DFT results

| formula | case | theory | remark | result |
|---|---|---|---|---|
| the aqueous cleavage of the Si-P bond of SiF3-PH2 (a cluster model of phosphorus-doped silicon) by HF | 3 further explicit waters, etchant at 1 mol/L, associative path | PBE0-D3(BJ)/SMD//B3LYP-D4 | this method missed its lab check | ΔG‡ at 25 °C (maximum rise in G from the reactants or any prior minimum) 38.0 kJ mol⁻¹; decadic logarithm of the Eyring–Polanyi rate per bond in s⁻¹ at 25 °C with etchant at 1 mol dm⁻³ 6.1 |
| unsupported (111) nanosheet comprising 3 cationic layers of orthorhombic Pbcn-ZrO2 | indexed on a 5.0 × 5.6 × 5.2 Å cell, bare | HSE06 on r²SCAN+rVV10 geometries | not checked against measurements; the Pbcn crystal isn't quite a minimum; it may have no barrier to the lower form; only metastable; the k-mesh can miss a band edge | bulk-referenced EA on the higher-vacuum-level side of the slab 2.19 eV; bulk-based EA of the surface with the lower E_vac 1.70 eV |